DFT results

compound, space group, case, functional, remark, result
rhombohedral GaInAsSb, "R3m, No. 160", "C substituting for As, substitution level 1/7", SevenNet-0 (machine-learned potential), -, substitution energy 3.06 eV
GeC, P63/mmc, "sheet, 3 layers", DFT-LDA, -, ionization potential 4.85 eV
tetragonal FeCu4Al5(101) surface, "P4/mmm, No. 123", 11.5 Å thin film, DFT (PBEsol), doubtful, theoretical band gap 0.00 eV
tetragonal BaSrF4, "P4/mmm, No. 123", -, DFT (PBEsol), -, density 4.741 g/cm³; mean distance to the nearest neighbour 2.547 Å; mean distance from Ba to its 8 nearest neighbours 2.625 Å; mean distance from Sr to its 8 nearest neighbours 2.531 Å
Ge9Sn2Si, Cm, -, PET-OMAD-S (machine-learned potential), -, longitudinal speed of sound in a polycrystal 4.444 km/s; transverse speed of sound in a polycrystal 2.519 km/s; elastic Debye temperature 287.8 K
orthorhombic K2AgAs, "Cmcm, No. 63", -, r2SCAN meta-GGA, doubtful: it includes the strain energy of another functional's geometry, formation energy -0.50 eV/atom
orthorhombic PtNi3, "Cmmm, No. 65", -, optB86b-vdW, -, density of states within about 0.4 eV of the Fermi level 1.491 states/eV per atom; spin polarisation near the Fermi level -52.76 %; largest spin moment on one atom 0.757 μB
face-centered cubic Al, -, -, PBE+D3(BJ), -, density of states within about 0.4 eV of the Fermi level 0.415 states/eV per atom
δ-MoN, "P63mc, No. 186", "neutral C interstitial defect, 32-atom supercell", r2SCAN meta-GGA, -, density of states within about 0.4 eV of the Fermi level 0.392 states/eV per atom
rhombohedral YLu2ScO6, "R3, No. 146", -, DFT (PBEsol), -, static dielectric constant 15.6
Ba4HgCdSn2, R-3m, "(10-10) surface, 8.7 Å film", r²SCAN+rVV10, -, work function 2.80 eV
tetragonal Li2AuNiO4(100) surface, "I-4m2, No. 119", 6.5 Å thin film, MACE-MPA-0 (machine-learned potential), -, surface energy 0.43 J/m2
InTe, P63/mmc, "(10-10) surface, 15.0 Å film", MACE-MPA-0 (machine-learned potential), -, surface energy 0.17 J/m2
cubic ScIn3N4, "Pm-3m, No. 221", -, r2SCAN meta-GGA, -, volume 12.3 Å³/atom
tetragonal MgCdS2(110) surface, "P4/mmm, No. 123", 13.3 Å thin film, DFT (PBEsol), -, electron affinity 4.70 eV
Sn5SiGe6, P31m, -, PET-MAD-S 1.6 (machine-learned potential), -, bulk modulus 54 GPa
trigonal SnSi4C5, "P3m1, No. 156", "Sb substituting for Si (site 1 of 4), substitution level 1/16", DFT (PBEsol), doubtful, substitution energy 3.69 eV
cubic Al7Ga, "Fm-3m, No. 225", -, rVV10, doubtful: it includes the strain energy of another functional's geometry, formation energy 0.03 eV/atom
In2Ga3As5, R3m, "(11-20) surface, 6.2 Å film", r²SCAN+D3(BJ), -, ionization potential 5.18 eV
monoclinic MoReS4, "Pm, No. 6", -, optB86b-vdW, doubtful: it includes the strain energy of another functional's geometry, formation energy -0.74 eV/atom
tetragonal RuCoAl2(110) surface, "P4/mmm, No. 123", 4.1 Å thin film, DFT (PBEsol), -, surface energy 2.54 J/m2
orthorhombic CsLaCdN2(100) surface, "Cmc21, No. 36", 3.7 Å thin film, DFT (PBEsol), -, ionization potential 2.04 eV
MoNbS2Se2, P-6m2, "neutral Se-on-S antisite, 24-atom cell", GFN1-xTB (tight binding), -, density of states within about 0.4 eV of the Fermi level 0.514 states/eV per atom
tetragonal MoSi2(001) surface, -, 15.6 Å thin film, r2SCAN meta-GGA, -, density of states within about 0.2 eV of the Fermi level 0.188 states/eV per atom